compound, symmetry, case, theory, surface energy [J/m2]
(10-11)-oriented Y2CuGeBi surface, #194, -, r²SCAN, 1.14
(0001)-oriented barium hypomanganate surface, #166, -, r²SCAN+rVV10, 0.66
MnAl2Ge (manganese aluminum germanide), #63, (110) slab, r²SCAN, 1.11
W4Re intermetallic, #69, (010) slab, r²SCAN, 3.43